Calculated properties

rev-vdW-DF2 run on 5-layer stack of MoS2 in AbA CaC AbA BaB AbA stacking, bottom-up stacking notation, uppercase anions (remark: not checked against measurements) finished: valence band maximum relative to the vacuum above = -5.553 eV, conduction band minimum relative to the vacuum above = -4.609 eV
LDA run on 5-layer stack of BN in Ab Bc Ab Ba Ab stacking, bottom-up stacking notation, uppercase anions (remark: not checked against measurements) finished: valence band maximum relative to the vacuum above = -6.126 eV, conduction band minimum relative to the vacuum above = -1.996 eV
rev-vdW-DF2 with spin-orbit coupling run on antiparallel bilayer of WS2 in AbA BaB stacking, bottom-up stacking notation, uppercase anions (remark: not checked against measurements) finished: valence band maximum relative to the vacuum above (at Γ) = -5.559 eV, share of the valence band maximum on layer 1 from the bottom = 50 %, share of the valence band maximum on layer 2 from the bottom = 50 %, conduction band minimum relative to the vacuum above (at 0.53 of the way from Γ to K) = -4.228 eV, share of the conduction band minimum on layer 1 from the bottom = 50 %, share of the conduction band minimum on layer 2 from the bottom = 50 %
LDA run on 3-layer stack of α-In2Se3 (fourfold side down) in AbBcA CbBaC AbBcA stacking, bottom-up stacking notation, uppercase anions (remark: not checked against measurements; rough, as the gap is nearly or fully closed) finished: valence band maximum relative to the vacuum above = -6.485 eV, conduction band minimum relative to the vacuum above = -6.565 eV
LDA run on a 5-layer stack of WSe2 in AbA BcB AbA BcB AbA stacking, sites lettered from the bottom, anions in capitals (remark: not checked against measurements) finished: valence band maximum relative to the vacuum above = -5.027 eV, conduction band minimum relative to the vacuum above = -4.045 eV
HSE06 on r2SCAN+rVV10 geometries run on 5-layer stack of H-MoTe2 in AbA CaC AbA CaC AbA stacking, bottom-up stacking notation, uppercase anions (remark: not checked against measurements) finished: valence band maximum relative to the vacuum above (at Γ) = -5.165 eV, share of the valence band maximum on layer 1 from the bottom = 5 %, share of the valence band maximum on layer 2 from the bottom = 24 %, share of the valence band maximum on layer 3 from the bottom = 42 %, share of the valence band maximum on layer 4 from the bottom = 24 %, share of the valence band maximum on layer 5 from the bottom = 5 %
rev-vdW-DF2 with spin-orbit coupling run on a bilayer of α-In2Se3-type Ga2Se3 (fourfold side up) on α-In2Se3-type Ga2Se3 (fourfold side down) in AbBcA BcAaB stacking, sites lettered from the bottom, anions in capitals (remark: not checked against measurements) finished: valence band maximum relative to the vacuum above (at 0.33 of the way from Γ to M) = -5.031 eV, share of the valence band maximum on layer 1 from the bottom = 50 %, share of the valence band maximum on layer 2 from the bottom = 50 %, conduction band minimum relative to the vacuum above (at Γ) = -4.341 eV, share of the conduction band minimum on layer 1 from the bottom = 50 %, share of the conduction band minimum on layer 2 from the bottom = 50 %
r2SCAN+rVV10 run on stack of α-In2Se3-type In2S3 (fourfold side up), α-In2Se3-type In2S3 (fourfold side up) and α-In2Se3-type In2S3 (fourfold side down) (bottom to top) in AcBbA BaCcB CaAbC stacking, bottom-up stacking notation, uppercase anions (remark: not checked against measurements; rough, as the gap is nearly or fully closed) finished: valence band maximum relative to the vacuum above (at 0.25 of the way from Γ to M) = -6.073 eV, share of the valence band maximum on layer 1 from the bottom = 100 %, share of the valence band maximum on layer 2 from the bottom = 0.00 %, share of the valence band maximum on layer 3 from the bottom = 0.00 %, conduction band minimum relative to the vacuum above (at Γ) = -6.038 eV, share of the conduction band minimum on layer 1 from the bottom = 3 %
r2SCAN+rVV10 run on a parallel bilayer of SnSe2 on HfSe2 in AbC BcA stacking, sites lettered from the bottom, anions in capitals, strained to a common lattice (remark: not checked against measurements) finished: valence band maximum relative to the vacuum above (at Γ) = -6.055 eV, share of the valence band maximum on layer 1 from the bottom = 98 %, share of the valence band maximum on layer 2 from the bottom = 2 %, conduction band minimum relative to the vacuum above (at M) = -5.258 eV, share of the conduction band minimum on layer 1 from the bottom = 20 %, share of the conduction band minimum on layer 2 from the bottom = 80 %
rev-vdW-DF2 with spin-orbit coupling run on a parallel bilayer of InSe in AbbA BccB stacking, under a vertical pressure of 4 GPa, sites lettered from the bottom, anions in capitals (remark: not checked against measurements) finished: valence band maximum relative to the vacuum above (at 0.19 of the way from Γ to K) = -5.628 eV, share of the valence band maximum on layer 1 from the bottom = 52 %, share of the valence band maximum on layer 2 from the bottom = 48 %, conduction band minimum relative to the vacuum above (at Γ) = -4.877 eV, share of the conduction band minimum on layer 1 from the bottom = 45 %, share of the conduction band minimum on layer 2 from the bottom = 55 %
LDA run on trilayer slab of one MoS2 layer beneath two WS2 layers with atomic planes in the sequence AbA BaB AbA, bottom-up stacking notation, uppercase anions, strained into a commensurate 1×1 cell (remark: not checked against measurements) finished: valence band maximum relative to the vacuum above = -5.393 eV, conduction band minimum relative to the vacuum above = -4.385 eV
LDA run on bilayer of WSSe (S-W-Se from the bottom) in AbA CbC stacking, bottom-up stacking notation, uppercase anions (remark: not checked against measurements) finished: valence band maximum relative to the vacuum above = -4.682 eV, conduction band minimum relative to the vacuum above = -3.559 eV